Computed values

Ca3PdBr4 (P-3m1, No. 164)
functional: r²SCAN+rVV10
mass fraction released as Br in the first step: 14.6 %

Ca5SnBr6 (C2/m)
functional: r²SCAN+rVV10
mass fraction released as Br in the first step: 60.0 %

Lu3TeS2Br3 (P21/m, No. 11)
functional: r²SCAN+D4
mass fraction released as Br in the first step: 8.4 %

Cs2PdBr4 (P42/mnm, No. 136)
functional: r²SCAN+rVV10
mass fraction released as Br in the first step: 23.1 %